According to detailed balance with unit sticking on r2SCAN+rVV10//rev-vdW-DF2, SiHCl3 adsorbed on the Mo(111) surface (remark: the same calculation in rev-vdW-DF2 missed its lab check on binding energies; some starts fell apart, so it may be short-lived) has a log10 k_des (s⁻¹) at 200 °C of 7.2, a log10 k_des (s⁻¹) at 300 °C of 8.6 and a log10 k_des (s⁻¹) at 400 °C of 9.6. According to r2SCAN+rVV10, the etch step H2O2(g) → H2O (near the surface, with no covalent bond to it) + O (on a further Si and a further Si), with the surface's Si-Si parted (the first reaction of H2O2 near the Si-Ge back bond of (*Ge)2(*GeH)SiH; Ge in place of three of the site's Si neighbours) on Si(100)-(2×1):H with one H on each dimer atom (simulation cell with a 1.18 nm² cross-section parallel to the surface) (remark: this method missed its lab check on barriers; another bond may react more easily) has an activation barrier relative to the adsorbed state of 0.73 eV, a ΔE_TS (relative to the separated reactants) of 0.43 eV, a backward reaction barrier of 5.35 eV and an overall energy barrier (largest energy rise from any state to any later state) of 0.73 eV. According to HSE, N_i in β-gallium(III) oxide (charge 0, spin 1/2, about C1 symmetry, nucleus: N with 1 O at 1.32 Å and 2 Ga at 1.89 to 1.94 Å, part of the defect and with the most spin) has a ¹⁴N A-tensor eigenvalue of smallest magnitude of -4.21 MHz, a nitrogen-14 hyperfine interaction tensor eigenvalue with the middle absolute value of -6.23 MHz, an A(¹⁴N) principal value (largest in magnitude) of 102 MHz and a core spin-polarisation contribution to the ¹⁴N Fermi contact term of -35.5 MHz. At the r²SCAN level, C_i in beta-silicon nitride (spin-polarized, total moment 0 μB at charge state +2 and 1 μB at charge state +1) (remark: such energies were too low in their lab check) shows a photon energy of vertical emission on electron capture at charge +2, if radiative of 3.23 eV and an optical ionization energy (vertical) for hole detrapping from charge +2 of 1.76 eV. According to ωB97M-V/SMD//B3LYP-D4, the reaction of OH⁻(aq) with the silicon nitride model cage Si4(NH)6 that breaks the Si–N bond of SiH-NH at one corner (remaining corners terminated with H) (plus 3 explicit H2O, etchant conc. 1 M, proceeding associatively) (remark: this method missed its lab check) has a ΔG(separated reactants → reactant complex) at 25 °C of 27.4 kJ/mol, a relative Gibbs energy of TS1 (Si-O formation, 25 °C, separated reactants taken as zero) of 45.1 kJ/mol, a Gibbs free energy change for forming the intermediate adduct from the separated reactants at 25 °C of 18.0 kJ/mol, a Gibbs free energy of TS2 (Si–N bond cleavage with H transfer) relative to the separated reactants at 25 °C of 31.2 kJ/mol and a Gibbs free energy of the product complex relative to the separated reactants at 25 °C of -95.1 kJ/mol. At the scalar-relativistic PBE0 level, the isolated neutral He–Zn diatomic system (lowest state found, referenced to the free atoms) (remark: not checked against measurements) shows an interatomic potential at 0.25 Å of 791.3 eV, an interatomic potential at 0.3 Å of 511.3 eV, an interatomic potential at 0.35 Å of 345.8 eV, an interatomic potential at 0.4 Å of 243.7 eV, an interatomic potential at 0.45 Å of 178.1 eV and an interatomic potential at 0.5 Å of 133.9 eV. According to HSE06 (relaxed in HSE06), Cl interstitial in amorphous In-Ga-Zn-O (In:Ga:Zn = 4:1:1) (at a site where it rests at charge -1 as a chloride ion, with Cl bonded to Zn at 2.43 Å, In at 2.49 Å, In at 2.70 Å, In at 2.97 Å, Fermi level at the conduction band minimum, against ½Cl2) (remark: a learned potential made the glass; not checked against measurements; one site in one model) has a defect formation energy E^f[X^q] for q = -1 of 0.00 eV. According to scalar-relativistic LDA, the isolated neutral K–Os diatomic system (lowest-energy electronic solution found, classical scattering integral over the repulsive part of the pair potential, energy as E_CM) (remark: not checked against measurements) has a σ_m at 100 eV of 4.12 Å², a σ_m at 300 eV of 2.62 Å², a σ_m at 1000 eV of 1.46 Å² and a σ_m at 3000 eV of 0.760 Å².